Q: What does optPBE-vdW give for rhombohedral AgCu2In2Pd3 (R3m) (lattice fixed to that of Pd3Au2AgIn2)?
A: The theoretical band gap is 0.00 eV.